DFT results

crystal	space group	system	theory	remark	result
PtAg3	Pm-3m	Re substituting for Ag, 1 in 24	PBEsol	-	electronic density of states near the Fermi level (within about 0.4 eV) 0.393 states/eV per atom
HfTi2C2N(11-20) slab	P3m1	9.3 Å slab	HSE03+SOC	doubtful: it includes the strain energy of another functional's geometry	surface energy per unit area 3.59 J m-2
Sr2PdGe2(010) slab	C2/m	8.8 Å slab	HSE06	doubtful: it includes the strain energy of another functional's geometry	surface energy per unit area 0.78 J m-2
HfTaAl4	F-43m	neutral Al-on-Hf antisite, 48-atom cell, from the pure elements	r²SCAN	-	E_f 1.79 eV
Sc3PdGa5	P-62m	Pb substitutional on Ga (12-fold site), Pb doping level: 20%	HSE06	-	electronic density of states near the Fermi level (within about 0.4 eV) 0.342 states/eV per atom
Mo3Ag(010) slab	Cmmm	8.7 Å slab	r²SCAN	-	mean distance to the closest neighbouring atom 2.614 Å; film thickness (nucleus to nucleus) 6.875 Å; shortest interatomic distance d_min 2.504 Å
ScFe4Si2(001) slab	P42/mnm	9.3 Å slab	mTASK	-	calculated E_g 0.00 eV
Sc4Co3Ga	P4/mmm	neutral Co-on-Ga antisite, 32-atom supercell, elemental reference states	PET-OMat-S (machine-learned potential)	-	E_f 0.85 eV
HoPdBi	F-43m	-	BEEF-vdW	-	formation energy from the elements -0.81 eV per atom
Cd3S2Te(010) slab	Imm2	6.4 Å slab	HSE06	-	electron affinity χ 3.66 eV
VSn2Se6	R-3	2D sheet, 1 monolayer	optB88-vdW	-	work function 6.04 eV
Y3PtAl3Ge2	P-62m	neutral vacant Ge site, simulation box of 27 atoms	optPBE-vdW	-	electronic density of states near the Fermi level (within about 0.4 eV) 0.409 states/eV per atom